Calculated properties

| formula | space group | theory | permittivity at 633 nm (ε1) | permittivity at 633 nm (ε2) |
|---|---|---|---|---|
| Ca2Mg2Zn | Cmc21 | r²SCAN | -15 | 11 |
| Sc3Rh2IrSn3 | P-62m | r²SCAN | 17 | 23 |
| La4Ir2Se | R-3m | r2SCAN+rVV10 | 0.25 | 5.9 |
| Zr3GeCN | P-3m1 | r²SCAN | -4.8 | 21 |
| BaAgIn3 | Cmcm | r²SCAN | -4.5 | 14 |
| K2Hg7 | P-3m1 | r²SCAN | 2.9 | 11 |
| Ca3Ag8Bi | R3m | r²SCAN | -10 | 15 |
| Ti2V2Ru | I4/mmm | r²SCAN | 8.2 | 29 |